r2SCAN gives the point defect V_Ge^0 in cubic Si7Ge in #215 (32-atom cell) an average outward displacement of the defect's nearest neighbors of -0.114 Å and a maximum host-atom displacement of 0.114 Å.
r2SCAN predicts that the point defect V_Ge^0 (site 2 of 2) in monoclinic Ge3SiO8 in #10 (48-atom cell) has an average outward displacement of the defect's nearest neighbors of 0.055 Å and a maximum host-atom displacement of 0.096 Å.
PBEsol gives the point defect Ge_Si^0 in tetragonal SiGe5 in #119 (30-atom cell) an average outward displacement of the defect's nearest neighbors of 0.041 Å and a maximum host-atom displacement of 0.041 Å.
PBE gives the point defect V_In^0 in wurtzite indium nitride (36-atom cell) an average outward displacement of the defect's nearest neighbors of 0.251 Å and a maximum host-atom displacement of 0.291 Å.
PBEsol gives the point defect V_Cl^0 (1-fold site) in monoclinic Cs2Ge2Cl3Br3 in #8 (30-atom cell) an average outward displacement of the defect's nearest neighbors of -0.574 Å and a maximum host-atom displacement of 0.579 Å.
PBE gives a neutral N vacancy (site 3 of 5) in In3GaAlN5 in R3m (30-atom cell) an average outward displacement of the defect's nearest neighbors of 0.141 Å and a maximum host-atom displacement of 0.261 Å.
PBE gives the point defect B_Al^0 (site 1 of 2) in orthorhombic GaAl2BN4 in #39 (32-atom cell) an average outward displacement of the defect's nearest neighbors of -0.200 Å and a maximum host-atom displacement of 0.235 Å.
PBEsol predicts that the point defect V_Sn^0 in zinc blende SiSn (32-atom cell) has an average outward displacement of the defect's nearest neighbors of -0.704 Å and a maximum host-atom displacement of 0.704 Å.
PBEsol gives the point defect V_W^0 in hexagonal tungsten disilicide in #180 (27-atom cell) an average outward displacement of the defect's nearest neighbors of -0.059 Å and a maximum host-atom displacement of 0.124 Å.
PBE+D3(BJ) gives the point defect V_S^0 (next to 2 Si and 1 Sn) in monoclinic SnSiS2Se2 in #6 (24-atom cell) an average outward displacement of the defect's nearest neighbors of -0.100 Å and a maximum host-atom displacement of 1.325 Å.
r2SCAN gives the point defect V_Zn^0 in rhombohedral zinc germanium nitride in #166 (28-atom cell) an average outward displacement of the defect's nearest neighbors of 0.084 Å and a maximum host-atom displacement of 0.089 Å.
PBE predicts that the point defect V_Co^0 in CsCl-type CoFe (32-atom cell) has an average outward displacement of the defect's nearest neighbors of -0.081 Å and a maximum host-atom displacement of 0.081 Å.